Simulation summary

DFT-r2SCAN gives an O atom (bonded to 1 In and 2 Ga; 2.79 Å from the defect) at interstitial H (charge -1; as H on metal; nearest metals Ga at 1.6 Å, Ga at 2.0 Å, Ga at 2.4 Å, In at 3.1 Å and Ga at 3.2 Å) in a-In-Ga-O (cation ratio In:Ga = 1:5) (remark: such values missed their lab check; a learned potential made the glass; usually not the lowest form at this charge; the sign means little, as η is near 1) a ¹⁷O NMR quadrupolar coupling parameter C_Q of 5.07 MHz and a quadrupolar asymmetry of 0.90.
LAK on r2SCAN geometries gives an O atom (bonded to 1 In, 2 Ga and 1 Zn; to 2 Ga and 1 Zn without the defect; 2.27 Å from the defect) at interstitial H (charge -1; as H on metal; nearest metals Ga at 1.7 Å, In at 1.9 Å, In at 3.0 Å, Ga at 3.0 Å and In at 3.2 Å) in amorphous phase of In-Ga-Zn-O with 2:1:2 cation stoichiometry (remark: such values missed their lab check; a learned potential made the glass; usually not the lowest form at this charge) a ¹⁷O NMR quadrupolar coupling parameter C_Q of -2.01 MHz.